Calculated properties

r²SCAN+rVV10 gives MgSb2S4 (C2/m) a magnetization M of 0.00 Bohr magnetons per atom.
r²SCAN gives monoclinic MoTaO (P2$_{1}$, no. 4) a magnetization M of 0.00 Bohr magnetons per atom.
r²SCAN0 gives rhombohedral AlLi$_{3}$F$_{6}$ (R3, no. 146) a magnetization M of 0.00 Bohr magnetons per atom.
r²SCAN+rVV10 gives CuC (R-3m) a magnetization M of 0.00 Bohr magnetons per atom.